Computed values

compound  symmetry  system  method  remark  result
β-Si3N4  #176  Re atom occupying a Si lattice site (Re_{Si}), spin magnetic moments of 1 and 2 μB in charge states -4 and -5, respectively, metastable in charge state -4  DFT-HSE06  one charge is never the lowest (negative U); a lower electronic state was found; an unsure charge correction; such energies were too low in their lab check  vertical emission energy for recombination of a conduction band electron with the defect in charge state -4 0.69 eV; vertical optical transition energy for electron ionization at q = -5 1.99 eV; vertical photoluminescence energy for hole capture at charge -5 3.78 eV; vertical photoionization energy for hole emission from charge state -4 5.07 eV
monoclinic HfO2  -  Os atom occupying a Hf lattice site (Os_{Hf}), total magnetic moment 1 μB for q = -1 and 0 μB for q = -2  DFT-r2SCAN  the host also self-traps holes; such energies were too low in their lab check  vertical photoluminescence energy for hole capture at charge -2 2.72 eV
4H-SiC  P63mc  Mg on Si's site next to a vacancy of C, on the hexagonal site of Si and the quasi-cubic site of C, net spin 1 μB at charge +1 and 0 μB at charge 0  DFT-r2SCAN  such energies were too low in their lab check  vertical emission energy for recombination of a conduction band electron with the defect in charge state +1 2.21 eV; vertical photoionization energy for hole emission from charge state +1 0.40 eV
β-Ga2O3  -  Ag atom occupying a Ga lattice site (Ag_{Ga}), gallium site having 6 oxygen neighbours, mean distance 2.00 Å, excess of spin-up over spin-down worth 2 μB at charge 0 and 1 μB at charge -1  HISS  such values missed their lab check  vertical emission energy for recombination of a conduction band electron with the defect in charge state 0 1.59 eV; vertical optical transition energy for electron ionization at q = -1 3.81 eV
c-Si  -  S-vacancy complex (S_{Si}–Vac_{Si}), total magnetic moment 1 μB for q = +1 and 0 μB for q = 0  HISS  the spin is unsure; such values missed their lab check  vertical emission energy for recombination of a conduction band electron with the defect in charge state +1 0.25 eV; vertical optical transition energy for electron ionization at q = 0 0.92 eV; vertical photoluminescence energy for hole capture at charge 0 0.50 eV; vertical photoionization energy for hole emission from charge state +1 1.17 eV
monoclinic ZrO2  -  S atom occupying an O lattice site (S_{O}), oxygen site having 3 zirconium neighbours, mean distance 2.09 Å, excess of spin-up over spin-down worth 0 μB at charge +2 and 1 μB at charge +1  DD-r2SCAN  it has rearranged away from the named sites; a lower electronic state was found; one charge is never the lowest (negative U); such values missed their lab check  vertical emission energy for recombination of a conduction band electron with the defect in charge state +2 0.90 eV; vertical optical transition energy for electron ionization at q = +1 5.51 eV
α-quartz SiO2  #154  defect pair of an As atom occupying a Si lattice site and a vacant O site (As_{Si}–Vac_{O}), total magnetic moment 1 μB for q = 0 and 0 μB for q = -1  DD-r2SCAN  such values missed their lab check  vertical emission energy for recombination of a conduction band electron with the defect in charge state 0 1.46 eV; vertical optical transition energy for electron ionization at q = -1 4.95 eV; vertical photoluminescence energy for hole capture at charge -1 5.63 eV; vertical photoionization energy for hole emission from charge state 0 9.12 eV